Calculated properties

Formula  System  Method  Remark  Result
dimerized Si(100)-(2×1) with one terminal Si-F bond per dimer atom  etch step F(g) → F (on the site's own Si), with the surface's Si-Si parted (the first reaction of F• near the Si-Si dimer bond of (*Si)2(*SiF)SiF; biaxially strained by -2%), 1.14 nm² cell  rev-vdW-DF2//r2SCAN+rVV10  r2SCAN+rVV10 missed its lab check on barriers; a barrierless path may exist; another bond may react more easily; semilocal DFT tends to lower or remove radicals' barriers; the etchant has already bound at the start; the saddle covers only part of the step; the saddle may be that of another motion  reverse activation barrier 0.56 eV
hydroxylated α-cristobalite SiO₂(101) with 4.9 single silanols per nm²  reaction O-SiH2(NEt2)* + H2O + H2O → O-SiH2(OH)* + HNEt2 + H2O (co-reactant's ligand exchange; following O-H* + SiH2(NEt2)2 → O-SiH2(NEt2)* + HNEt2; the grafted Si is bonded to one O of the surface), 1.63 nm² cell  rev-vdW-DF2//r2SCAN+rVV10  r2SCAN+rVV10 missed its lab check on barriers; a higher saddle may lie on the way  barrier of the reverse reaction, largest rise from a local minimum to a saddle point 0.97 eV
fluorinated α-Al₂O₃(11̄02) with 8.2 terminal F and 8.2 μ-F per nm²  etch step *AlF + *O + HF(g) + HF(g) → *AlF-F + *O-H + HF(g), where F is shared with Al (HF splitting its H-F bond over AlF and O, with a second HF as the proton's relay), at a site with one Al that starts bonded to O at 1.83, O at 1.85, O at 1.88, O at 1.94, O at 2.00 and F at 1.93 Å, 1.22 nm² cell  HSE06-D3(BJ)//r2SCAN+rVV10  not checked against measurements; a barrierless path may exist; a higher saddle may lie on the way; other bonds change too; the barrier may be largely the molecule's release from another site; the product isn't quite the equation's; the saddle covers only a later part of the step; the saddle covers only part of the step; the surface is metastable, as it has a lower form  E(TS) − E(adsorbed products) 2.40 eV
clean Ge(001)-(2×1)  reaction SiH3CH3(g) → SiH2CH3* + H* (dissociative adsorption; SiH2CH3 goes to the Ge atom and H to the B atom) at the two atoms of one dimer (bare Ge and bare B), 2.56 nm² cell  HSE06-D3(BJ)//r2SCAN+rVV10  r2SCAN+rVV10 missed its lab check on barriers; a barrierless path may exist; a higher saddle may lie on the way; a lower path may exist; the saddle covers only a later part of the step; the saddle covers only part of the step; the saddle may be that of another motion  barrier for the reverse reaction 1.20 eV
Ge(100)(2×1)-Br, one Br atop each dimer atom  etch step (*Ge)GeBr3 + F(g) → *Ge• + GeBr3F(g) (F• breaking the last Ge-Ge back bond; once the site has reacted with 2 Br2), 1.28 nm² cell  r2SCAN+rVV10  this method missed its lab check on barriers; includes the strain of a crowded layer; other bonds change too; semilocal DFT tends to lower or remove radicals' barriers  reverse reaction barrier with the products still adsorbed 4.76 eV; overall barrier including desorption (largest rise from any state to a later one) 0.41 eV
amorphous HfO₂ film surface carrying 6.7 fluorine atoms per nm²  etch step *HfF4 + HF(g) → *HfF4-F + H (on 1 O), where F is shared with Hf (HF splitting its H-F bond), at a site where one Hf atom starts bonded to O at 1.96, O at 2.03, O at 2.03, F at 2.16, F at 2.18, F at 2.25, F at 2.43 Å, 1.19 nm² cell  ωB97M-V//r2SCAN+rVV10  not checked against measurements; a barrierless path may exist; a higher saddle may lie on the way; one patch of a glass that a learned potential made; one site of one small amorphous model; other bonds change too; the product isn't quite the equation's; the saddle covers only a later part of the step; the saddle covers only part of the step; the surface is metastable, as it has a lower form  reverse activation barrier, E_a,rev 0.19 eV
Ru(0001)-(2×2)-O surface (0.25 ML, hcp sites)  reaction AlMe3 → AlMe2* + Me* (dissociative adsorption), 1.01 nm² cell  r2SCAN+rVV10  this method missed its lab check on barriers; a barrierless path may exist; a higher saddle may lie on the way; the saddle covers only a later part of the step; the saddle covers only part of the step  barrier for the reverse reaction 0.52 eV
silicon dangling bond back-bonded to three oxygen atoms near the interface of SiO₂ with Si₀.₅Ge₀.₅(001) coherently strained to Si  3.6 Å into the amorphous SiO2 from interface 2, total charge 0, reaction: Si-H + HCl → Si-Cl + H2  RPBE  one path at one site in one model; the products have a lower arrangement; not checked against measurements  reverse energy barrier 1.86 eV; reaction energy, ΔE -0.39 eV
anatase TiO₂(001) after fluorination to 4.7 terminal F per nm²  etch step *TiF + *O + HF(g) + HF(g) → *TiF-F + *O-H + HF(g) (HF splitting its H-F bond over TiF and O, with a second HF as the proton's relay), 1.28 nm² cell  r2SCAN+rVV10  not checked against measurements; a higher saddle may lie on the way; the saddle covers only a later part of the step; the saddle covers only part of the step  reverse barrier from an intermediate 0.85 eV
amorphous Ta2O5 with 4.7 OH per nm²  etch step *Ta + *OH + HCl(g) → *Ta-Cl + H2O(g) (HCl turning OH into H2O), 1.27 nm² cell  rev-vdW-DF2//r2SCAN+rVV10  not checked against measurements; a barrierless path may exist; a higher saddle may lie on the way; one patch of a glass that a learned potential made; the saddle covers only a later part of the step; the saddle covers only part of the step; the surface is metastable, as it has a lower form  reverse reaction barrier with the products still adsorbed 0.06 eV